Simulation summary

Ta2Pd3Pt3 (Pmmm) | GGA-PBEsol | volume per atom 15.1 A^3/atom
CaRhCoP2 (I-4m2), at 12 GPa | GGA-PBEsol | volume per atom 13.5 A^3/atom
monoclinic Cu3AsSSe3 (Cm, monoclinic) | PET-OMat-S (machine-learned potential) | volume per atom 21.2 A^3/atom
orthorhombic Ti3MoSi2 (Fmm2, orthorhombic) | r²SCAN | volume per atom 15.1 A^3/atom